Calculated properties

intermetallic Hf₆Fe₁₅Ga₈ [Fm3̄m]; DFT (r2SCAN); density ρ: 9.99 g/cm3; cohesive energy: 4.74 eV atom⁻¹; N(EF): 0.576 per eV per atom
Ca₄ZrN₃ (calcium zirconium nitride) [P2₁/m]; DFT (r2SCAN); shear modulus: 27 GPa; modulus of elasticity in tension: 71 GPa
Ba₂Sc₂O₅ (barium scandium oxide) [P4/mmm]; DD-RSH-CAM with spin-orbit coupling; calculated bandgap: 4.15 eV
InN (indium nitride) [Pa3̄]; DFT (r2SCAN); density ρ: 7.38 g/cm3; ΔE vs. competing phases: 240 meV per atom; cohesive energy: 3.45 eV atom⁻¹; N(EF): 0.01 per eV per atom; vs lab value: InN (P63mc): density = 6.88 g/cm³; InN (wurtzite, P63mc): cohesive energy = 3.99 eV per atom